Computed values

the gas-phase dissociative ionization e⁻ + ClCO → CCl⁺ + O + 2 e⁻ by r²SCAN-D4//ωB97X-D3(BJ) (remark: not checked against measurements) -> 0 K thermochemical threshold energy 16.50 eV